Crystal; Symmetry; Method; Electrons per atom (filled shells, Ag 4d); Band centre from the Fermi level (filled shells, Ag 4d) [eV]; Electrons per atom (filled shells, Pt 5d); Band centre from the Fermi level (filled shells, Pt 5d) [eV]; Electrons per atom (filled shells, Te 5s); Band centre from the Fermi level (filled shells, Te 5s) [eV]
Ag1 Pt2 Te3; P-3m1; DFT (r2SCAN); 9.9; -3.72; 9.0; -3.14; 1.9; -11.37